First-principles data

| compound | symmetry | case | functional | remark | result |
|---|---|---|---|---|---|
| orthorhombic Ti₂VSi₃ | Amm2 | - | LDA | - | density of states within about 0.2 eV of the Fermi energy 0.659 states/eV per atom |
| tetragonal Gd₅In | P4/mmm | - | r2SCAN | doubtful: it relaxed to a cell whose proportions differ from the given one's by over 8% | density of states within about 0.2 eV of the Fermi energy 0.857 states/eV per atom; spin polarisation near the Fermi level 33.17 %; isotropic shear modulus μ (Hill approximation) 25.25 GPa; E_VRH 63.21 GPa; elastic constant C11 71.16 GPa; elastic constant C12 24.99 GPa |
| MnFe2Si | Fm-3m | -1.5% uniaxial strain along [001] | r2SCAN+SOC | - | density of states within about 0.2 eV of the Fermi energy 0.736 states/eV per atom; highest spin moment of any atom 2.793 μB; maximum absolute m_orb over all atomic sites 0.018 μB |
| cubic platinum diantimonide (PtSb₂) | Fm3̄m | - | PBEsol | - | density of states within about 0.2 eV of the Fermi energy 0.331 states/eV per atom; mean magnitude of the group velocity on the Fermi surface 7.248 10⁵ m/s |